According to r2SCAN meta-GGA, an O atom (bonded to 2 In and 1 Ga; 3.71 Å from the defect) at interstitial H (charge -1; as a hydroxyl; nearest metals Ga at 2.4 Å, Zn at 2.7 Å, In at 2.7 Å, In at 2.9 Å and Ga at 2.9 Å) in reduced-density amorphous InGaZnO4 (ρ = 4.75 g cm⁻³) (remark: such values missed their lab check; a learned potential made the glass; it may ionize in a larger cell; metals trap two of the electrons, and in HSE06 such forms are almost never as stable as charge +1) has a ¹⁷O QCC (C_Q) of 4.43 MHz and an asymmetry ηQ of the quadrupole coupling tensor of 0.83.